First-principles data

We ran r2SCAN+rVV10 with HSE06 band edges on a CoAl (110) [Pm$\bar{3}$m] contact on TiCoSb (110) [F$\bar{4}$3m] (remark: this method failed a lab check: a barrier's change between two metals on one substrate) and found that its electron barrier is 0.43 eV and its hole barrier is 0.97 eV.
We ran r2SCAN with HSE06 band edges on the Si (111)–Ru$_{2}$Si interface, with segregated Be (remark: this method failed its lab check) and found that its electron barrier is 0.70 eV and its hole barrier is 0.42 eV.
We ran r2SCAN with HSE06 band edges on the GaN (0001)–ScGa$_{3}$ interface (remark: this method failed its lab check) and found that its electron barrier is 0.91 eV and its hole barrier is 2.24 eV.
When a Ti$_{3}$AlC (110) [Pm$\bar{3}$m] contact on MgTe$_{2}$O$_{5}$ (001) [Pbcn] is calculated with r2SCAN+rVV10 with HSE06 band edges (remark: this method failed a lab check: a barrier's change between two metals on one substrate), the electron barrier is 1.18 eV and the hole barrier is 2.09 eV.
We ran r2SCAN+rVV10 with HSE06 band edges on a RuB$_{2}$ (110) [Pmmn] contact on InGaSb$_{2}$ (100) [P$\bar{4}$m2] [zincblende (110)] (remark: this method failed a lab check: a barrier's change between two metals on one substrate) and found that its electron barrier is -0.15 eV and its hole barrier is 0.26 eV.
When a NiSb$_{2}$ (010) [Pnnm] contact on GaS (0001) [P6$_{3}$/mmc] is calculated with r2SCAN+rVV10 with HSE06 band edges (remark: this method failed a lab check: a barrier's change between two metals on one substrate), the electron barrier is 0.79 eV and the hole barrier is 1.49 eV.
We ran r2SCAN+rVV10 with HSE06 band edges on 1L-antimonene in contact with PtTe$_{2}$ (remark: this method failed a lab check: a barrier's change between two contacts, against spectra) and found that its electron barrier is 0.882 eV and its hole barrier is 0.587 eV.
We ran r2SCAN+rVV10 with HSE06 band edges on monolayer ZrSe2 on Ag(111) (remark: this method failed a lab check: a barrier's change between two contacts, against spectra) and found that its electron barrier is 0.212 eV and its hole barrier is 0.83 eV.
We ran r2SCAN with HSE06 band edges on the diamond (110)–TiPt$_{8}$ interface (remark: this method failed its lab check) and found that its electron barrier is 4.15 eV and its hole barrier is 1.15 eV.
We ran r2SCAN with HSE06 band edges on In on InAlAs2(001) (remark: this method failed a lab check: a barrier's change between two contacts on one III–V crystal; this method failed a lab check: a barrier's change between two nitrides or other such compounds on Si or Ge) and found that its electron barrier is 0.72 eV and its hole barrier is 0.64 eV.
When Fm-3m HfC(100) on F-43m BeTe(110) is calculated with r2SCAN+rVV10 with HSE06 band edges (remark: this method failed a lab check: a barrier's change between two metals on one substrate), the electron barrier is 2.41 eV and the hole barrier is -0.03 eV.
When HfSiO$_{4}$ (101) (zircon structure) with a Ga (010) overlayer is calculated with r2SCAN+rVV10 with HSE06 band edges, the electron barrier is 2.61 eV.
When ZrO$_{2}$ (101) (tetragonal zirconia structure) with a Pb (111) overlayer is calculated with r2SCAN+rVV10 with HSE06 band edges, the electron barrier is 1.30 eV.
We ran r2SCAN with hybrid band edges on a NbSmO$_{4}$/Ge stack (remark: a learned potential made the glass; this method failed its lab check; 4f levels left out) and found that its electron barrier is 1.969 eV and its hole barrier is 2.855 eV.
When the Si (001)–TiSi interface, with segregated C is calculated with r2SCAN with HSE06 band edges (remark: this method failed its lab check), the electron barrier is 0.41 eV and the hole barrier is 0.71 eV.
When the 6H-SiC (0001)–YCo$_{5}$ interface is calculated with r2SCAN with HSE06 band edges (remark: this method failed its lab check), the electron barrier is 1.08 eV and the hole barrier is 1.83 eV.